r2SCAN+rVV10 predicts that the reaction O-Ru(C5H5)* + O3 → O-Ru(C5H5O3)* (oxidant's insertion; following O-H* + RuCp2 → O-Ru(C5H5)* + CpH; the grafted Ru is bonded to one O and one OH of the surface) on α-cristobalite SiO2(101) terminated by 4.9 non-geminal single silanol groups per nm² (1.63 nm² supercell) has a product C–O distance for the shorter of the two bonds formed in the reaction of 1.44 Å and a product C–O distance for the longer of the two bonds formed in the reaction of 1.45 Å.